{"compound": "La5NSe4", "space_group": "P-1", "system": "(-121) surface", "method": "DFT-r2SCAN", "remark": "on (−121), with the saddle 0.33 eV below the gas", "dissociative adsorption barrier of gas-phase NH3 (r2SCAN) [eV]": 0.00}
{"compound": "(001)-oriented Sr5ZnSn2N2 surface", "space_group": "P4/mmm", "method": "DFT-r2SCAN", "remark": "on the Sr2N side of (001), with the saddle 0.54 eV below the gas", "dissociative adsorption barrier of gas-phase NH3 (r2SCAN) [eV]": 0.00}
{"compound": "(110)-oriented Ba2CBi surface", "space_group": "I-42d", "method": "DFT-r2SCAN", "remark": "on (110), with the saddle 0.07 eV below the gas", "dissociative adsorption barrier of gas-phase NH3 (r2SCAN) [eV]": 0.00}
{"compound": "Sr5CuIn2", "space_group": "Ima2", "system": "(211) surface", "method": "DFT-r2SCAN", "remark": "on the first side of (211), with the saddle 0.03 eV below the gas", "dissociative adsorption barrier of gas-phase NH3 (r2SCAN) [eV]": 0.00}
{"compound": "(100)-oriented YCr4C4 surface", "space_group": "I4/m", "method": "DFT-r2SCAN", "remark": "on (100), with the saddle 0.54 eV below the gas", "dissociative adsorption barrier of gas-phase NH3 (r2SCAN) [eV]": 0.00}
{"compound": "UCo2AsN", "space_group": "Cmcm", "system": "(112) surface", "method": "DFT-r2SCAN", "remark": "on (112), with the saddle 0.07 eV below the gas", "dissociative adsorption barrier of gas-phase NH3 (r2SCAN) [eV]": 0.00}
{"compound": "ThCuGeN", "space_group": "P4/nmm", "system": "(001) surface", "method": "DFT-r2SCAN", "remark": "on the Th side of (001), nearest to Th", "dissociative adsorption barrier of gas-phase NH3 (r2SCAN) [eV]": 0.36, "r2SCAN NH3* dissociation barrier [eV]": 1.16, "r2SCAN saddle-point energy for NH3 dissociation [eV]": 0.36, "r2SCAN dissociative adsorption energy of NH3 (adjacent fragments) [eV]": -1.72}
{"compound": "(102)-oriented Al4BiSb3 surface", "space_group": "I-42m", "method": "DFT-r2SCAN", "remark": "on (102), with the saddle 0.08 eV below the gas", "dissociative adsorption barrier of gas-phase NH3 (r2SCAN) [eV]": 0.00}
{"compound": "(001)-oriented La11Se8S8 surface", "space_group": "C2", "method": "DFT-r2SCAN", "remark": "on (001), N next to La, H to S", "dissociative adsorption barrier of gas-phase NH3 (r2SCAN) [eV]": 0.32, "r2SCAN NH3* dissociation barrier [eV]": 1.28, "r2SCAN saddle-point energy for NH3 dissociation [eV]": 0.32, "r2SCAN dissociative adsorption energy of NH3 (adjacent fragments) [eV]": -0.03}
{"compound": "(13-41)-oriented Li3Mg22ZrGe13 surface", "space_group": "R3", "method": "DFT-r2SCAN", "remark": "on the Mg12Zr side of (13−41), with the saddle 0.62 eV below the gas", "dissociative adsorption barrier of gas-phase NH3 (r2SCAN) [eV]": 0.00}
{"compound": "(201)-oriented Sc3TaN4 surface", "space_group": "Cmmm", "method": "DFT-r2SCAN", "remark": "on (201), with the saddle 0.03 eV below the gas", "dissociative adsorption barrier of gas-phase NH3 (r2SCAN) [eV]": 0.00}
{"compound": "Sr3Yb2As3", "space_group": "P63/mcm", "system": "(0001) surface", "method": "DFT-r2SCAN", "remark": "on (0001), with the saddle 0.02 eV below the gas", "dissociative adsorption barrier of gas-phase NH3 (r2SCAN) [eV]": 0.00}